TiRuCoGe (F-43m, no. 216), (110)-oriented surface, 8.4 Å slab / DFT-r2SCAN (remark: doubtful) / DOS within ~0.2 eV of E_F 0.327 states/eV per atom / spin polarization ratio near the Fermi energy 37.13 % / maximum local spin moment 1.019 μB
MgAg2Cu (Fm-3m, no. 225), (110)-oriented surface, 6.7 Å slab / DFT-HSE06 (remark: doubtful) / DOS within ~0.2 eV of E_F 0.326 states/eV per atom
HfFeAl5 (P4/mmm, no. 123), Fe-site Mo, 1 of 4 replaced / MACE-MPA-0 (machine-learned potential) / substitution energy 1.74 eV
AgGaSe2O8 (C2/m, no. 12), neutral Ga monovacancy, pure-element reservoirs, 48-atom supercell / r²SCAN-L (remark: doubtful: it includes the strain energy of another functional's geometry) / formation energy 7.23 eV
ZrNi2Si2 (I4/mmm), Ir substituting for Si, 1 in 10 / DFT-PBEsol / DOS within ~0.4 eV of E_F 0.619 states/eV per atom
LaTi2Zn9 (C2/m, no. 12), neutral Zn monovacancy (6-fold site), periodic cell with 36 atoms / DFT-HSE06 / DOS within ~0.4 eV of E_F 0.316 states/eV per atom / spin polarization ratio near the Fermi energy -5.87 % / total spin magnetic moment of the cell 10.55 μB / maximum local spin moment 1.318 μB
Ag3Zn3Al2 (C2/m, no. 12), (010)-oriented surface, 11.4 Å slab / MACE-MPA-0 (machine-learned potential) / specific surface energy 0.67 J m-2
Ca3UO6 (tricalcium uranate) (R-3, no. 148) / DFT-HSE06 / computed largest energy gap near the Fermi level 4.196 eV / computed energy separation between the highest filled and lowest empty states 4.196 eV